DFT results

Task: estimate the ωB97M-V//ωB97X-D3(BJ) result for the gas-phase ion-pair formation e⁻ + SiCl3(NH2) → SiCl2(NH2)⁺ + Cl⁻ + e⁻ (remark: not checked against measurements).
Answer: thermochemical threshold at 0 K 8.13 eV

Task: estimate the CCSD(T)//ωB97X-D3(BJ) result for the gas-phase dissociative ionization e⁻ + MoF4Cl2 → MoF4Cl + Cl⁺ + 2 e⁻ (remark: not checked against measurements; some of this molecule's thresholds have a large triples correction).
Answer: thermochemical threshold at 0 K 14.67 eV

Q: What does r2SCAN-D4//ωB97X-D3(BJ) give for the gas-phase dissociative electron attachment e⁻ + RuCp(SiH3)(CO) → RuCp(CO) + SiH3⁻ (remark: not checked against measurements)?
A: The thermochemical threshold at 0 K is 2.12 eV.

Task: estimate the ωB97M-V//ωB97X-D3(BJ) result for electron-impact ion-pair formation from gas-phase As(NH2)2 yielding As(NH2)⁺ and NH2⁻ (remark: not checked against measurements).
Answer: thermochemical threshold at 0 K 9.61 eV

Q: What does ωB97M-V//ωB97X-D3(BJ) give for the gas-phase dissociative electron attachment e⁻ + MoO(NMe2)2 → Mo(NMe2)2⁻ + O (remark: not checked against measurements)?
A: The thermochemical threshold at 0 K is 6.13 eV.

Q: What does PBE0-D3(BJ)//ωB97X-D3(BJ) give for the gas-phase dissociative electron attachment e⁻ + SnH3(CF3) → SnH2(CF3)⁻ + H (remark: not checked against measurements)?
A: The thermochemical threshold at 0 K is 0.58 eV.

Q: What does PBE0-D3(BJ)//ωB97X-D3(BJ) give for the gas-phase dissociative ionization e⁻ + MgMeCl → MgCl + CH3⁺ + 2 e⁻ (remark: not checked against measurements)?
A: The thermochemical threshold at 0 K is 12.57 eV.

Q: What does PBE0-D3(BJ)//ωB97X-D3(BJ) give for the gas-phase electron-impact dissociative ionization e + HONO → NO⁺ + OH + 2e (parent molecule: nitrous acid)?
A: The thermochemical threshold at 0 K is 11.66 eV.

Task: estimate the PBE0-D3(BJ)//ωB97X-D3(BJ) result for the gas-phase dissociative electron attachment e⁻ + MoMeCl2 → MoMeCl⁻ + Cl (remark: not checked against measurements).
Answer: thermochemical threshold at 0 K 2.57 eV

Q: What does ωB97M-V//ωB97X-D3(BJ) give for the polar dissociation of an isolated Si(CF3)Cl2 molecule to Si(CF3)Cl⁺ and Cl⁻ by electron impact (remark: not checked against measurements)?
A: The thermochemical threshold at 0 K is 9.04 eV.

Q: What does r2SCAN-D4//ωB97X-D3(BJ) give for the gas-phase dissociative electron attachment e⁻ + RuCpH(CO) → RuCp(CO)⁻ + H (remark: not checked against measurements)?
A: The thermochemical threshold at 0 K is 1.65 eV.

Task: estimate the r2SCAN-D4//ωB97X-D3(BJ) result for the gas-phase ion-pair formation e⁻ + InH(NMe3) → InH⁻ + NMe3⁺ + e⁻ (remark: not checked against measurements).
Answer: thermochemical threshold at 0 K 7.58 eV

Q: What does ωB97M-V//ωB97X-D3(BJ) give for the gas-phase dissociative ionization e⁻ + SiMe2(iBu) → SiMe2⁺ + iBu + 2 e⁻ (remark: not checked against measurements)?
A: The thermochemical threshold at 0 K is 10.19 eV.

Q: What does B2GP-PLYP-D3(BJ)//ωB97X-D3(BJ) give for the gas-phase dissociative electron attachment e⁻ + WOCl4(OMe2) → WOCl3(OMe2) + Cl⁻ (remark: not checked against measurements)?
A: The thermochemical threshold at 0 K is -0.77 eV.

Q: What does r2SCAN-D4//ωB97X-D3(BJ) give for the GaH2(NH3) + H⁻ channel of DEA to gaseous GaH3(NH3) (remark: not checked against measurements)?
A: The thermochemical threshold at 0 K is 2.76 eV.

Task: estimate the ωB97M-V//ωB97X-D3(BJ) result for the gas-phase dissociative electron attachment e⁻ + SiF2ClI → SiFClI⁻ + F (remark: not checked against measurements).
Answer: thermochemical threshold at 0 K 3.52 eV